{"compound": "Y4Pd3Sn", "space_group": "Pmm2", "method": "r2SCAN", "bulk modulus B0 [GPa]": 82}
{"compound": "Y3Se2", "space_group": "R-3m, rhombohedral", "method": "r²SCAN+rVV10", "bulk modulus B0 [GPa]": 69}
{"compound": "Hf3Co8Pd", "space_group": "R3m, rhombohedral", "method": "r2SCAN", "bulk modulus B0 [GPa]": 181}
{"compound": "YSc2ZnO", "space_group": "P4/mmm, tetragonal", "method": "r2SCAN", "bulk modulus B0 [GPa]": 99}
{"compound": "Ti4NbN4", "space_group": "I4/m, tetragonal", "method": "r2SCAN", "bulk modulus B0 [GPa]": 264}
{"compound": "CaSi(BO3)2", "space_group": "R-3", "method": "r2SCAN", "bulk modulus B0 [GPa]": 154}
{"compound": "Cd(N2H5)2(SO4)2 (cadmium hydrazinium sulfate)", "space_group": "P-1, triclinic", "method": "r²SCAN+rVV10", "bulk modulus B0 [GPa]": 42}
{"compound": "Y4GeSeS2", "space_group": "P2/m, monoclinic", "method": "r2SCAN", "bulk modulus B0 [GPa]": 84}